According to r2SCAN+U, CoAs₂O₆ (P3̄1m) (at T = 300 K) has a cubic forces at classical thermal displacements percent of harmonic of 10, a four phonon percent of heat carrying phonons scattering of 4 and a tunnelling percent of conductivity of 1. At the r2SCAN+U level, Ca5FeO6 (C2/m) (at 600 K) shows a cubic forces at classical thermal displacements percent of harmonic of 21 and a four phonon percent of heat carrying phonons scattering of 25. At the DFT (r2SCAN) level, Ba₂NbN₃ (C2/c) (at T = 600 K) shows a cubic forces at classical thermal displacements percent of harmonic of 21, a four phonon percent of heat carrying phonons scattering of 17 and a tunnelling percent of conductivity of 36. According to r2SCAN+rVV10, SmOBr (P4/nmm) (at 300 K) has a cubic forces at classical thermal displacements percent of harmonic of 14, a four phonon percent of heat carrying phonons scattering of 9 and a tunnelling percent of conductivity of 2. According to r2SCAN+U, AlVAsO₆ (P4₂nm) (at T = 300 K) has a cubic forces at classical thermal displacements percent of harmonic of 11, a four phonon percent of heat carrying phonons scattering of 3 and a tunnelling percent of conductivity of 2. According to r2SCAN+rVV10, RbMgAuSe₂ (Cmme) (at T = 300 K) has a cubic forces at classical thermal displacements percent of harmonic of 26, a four phonon percent of heat carrying phonons scattering of 24 and a tunnelling percent of conductivity of 16. According to DFT (r2SCAN), Ca2TaN3 (Cmc21) (at 300 K) has a cubic forces at classical thermal displacements percent of harmonic of 14, a four phonon percent of heat carrying phonons scattering of 3 and a tunnelling percent of conductivity of 1. At the DFT (r2SCAN) level, BaMg₃(CO₃)₄ (R32) (at T = 600 K) shows a cubic forces at classical thermal displacements percent of harmonic of 18, a four phonon percent of heat carrying phonons scattering of 40 and a tunnelling percent of conductivity of 47.